| crystal | case | functional | remark | result |
|---|---|---|---|---|
| F-terminated amorphous SiO2 (4.1 F nm⁻²) | C atom (in C4H8O; bonded to 2 H and 2 C; one of 2 alike) of reacted butanal (inserted into a surface Si-O bond), surface coverage 0.69 nm⁻² | HSE06 ΔSCF on r2SCAN+rVV10 geometries | not checked against measurements; one small patch, and a learned potential made the glass; the surface is metastable, as it has a lower form; other products may be lower | core-level C 1s binding-energy shift (relative to C bonded to 2 H and 2 C in gaseous butanal, 1.50 and 1.52 Å from its heavy neighbours) -0.79 eV |
| (2×2)-O_hcp/Ru(0001) at θ_O = 0.25 | C atom (bonded to H, 2 C and Ru; one of 5 alike) of intact adsorbed RuCpEt(CO)2, surface coverage 0.99 nm⁻² | RPBE ΔSCF on r2SCAN+rVV10 geometries | not checked against measurements; at best metastable, as a reacted form is lower | core-level C 1s binding-energy shift (relative to C bonded to H, 2 C and Ru in gaseous RuCpEt(CO)2, after adding the adsorbate-free surface's work function) -0.82 eV |
| bare monoclinic HfO2(-111) | C atom (bonded to 3 H and C) of intact adsorbed EtSH, coverage 0.76 per nm² | r2SCAN ΔSCF on r2SCAN+rVV10 geometries | not checked against measurements; at best metastable, as a reacted form is lower | binding-energy shift of the C 1s photoelectron peak relative to C attached to 3 H and one C in gaseous ethanethiol -0.68 eV; initial-state part of the C 1s shift (relative to C bonded to 3 H and C in gaseous EtSH) 0.44 eV; final-state (screening) part of the C 1s shift (relative to C bonded to 3 H and C in gaseous EtSH) -1.12 eV |